Computed values

Within Boltzmann equation in r²SCAN, Zn<sub>2</sub>CdMgO<sub>4</sub> (I-42m, tetragonal) is found to have an off-diagonal share of the lattice thermal conductivity at room temperature from r2SCAN Boltzmann transport of 1.00 %, a lattice thermal conductivity anisotropy ratio κ<sub>max</sub>/κ<sub>min</sub> at room temperature (BTE, r2SCAN) of 1.30, a r2SCAN BTE phonon thermal conductivity κ<sub>ph</sub> in the direction of poorest heat conduction at room temperature of 11.81 W m⁻¹ K⁻¹, an average phonon linewidth-to-frequency ratio at room temperature from the Boltzmann transport equation with r2SCAN of 1.10 % and a r2SCAN direction-averaged lattice thermal conductivity κ<sub>L</sub> at room temperature of 14.2 W m⁻¹ K⁻¹. Sb<sub>4</sub>As<sub>2</sub>Se<sub>3</sub> (C2/m, monoclinic) was studied in r²SCAN+rVV10, where its crystal density equals 5.83 g/cm3, its E<sub>hull</sub> (compound itself excluded from the hull) equals 76 meV/atom, its cohesion energy equals 2.91 eV per atom and its density of states at the Fermi energy equals 0.04 per eV per atom. Within DFT (r2SCAN), CdGe<sub>2</sub>O<sub>5</sub> (P-1, triclinic) is found to have a lattice contribution to the thermal conductivity at room temperature, maximized over direction (Boltzmann equation, r2SCAN functional) of 4.89 W m⁻¹ K⁻¹. Within DFT (r2SCAN), a (110)-oriented AlGd<sub>3</sub>O<sub>6</sub> surface (Cmc2<sub>1</sub>, orthorhombic) is found to have an ionisation energy of 5.11 eV. ErFe2Ge2 (erbium iron germanide) (I4/mmm, tetragonal) was studied in DFT (r2SCAN), where its bulk elastic modulus equals 117 GPa. Within DFT (r2SCAN), Pd<sub>4</sub>Co<sub>3</sub> (C2/m, monoclinic) is found to have a modulus of rigidity (G) of 63 GPa and a Young's modulus of 169 GPa. When InF3 (R-3c) is measured, the density is 4.39 g/cm³ (hexagonal, 298 K). InF<sub>3</sub> (indium trifluoride) (R-3c, rhombohedral) was studied in rev-vdW-DF2, where its crystal density equals 4.87 g/cm3 and its E<sub>hull</sub> (compound itself excluded from the hull) equals -804 meV/atom. The (101) surface of Ho5SiS5 (C2/m) was studied in DFT (r2SCAN), where its work function φ equals 3.30 eV.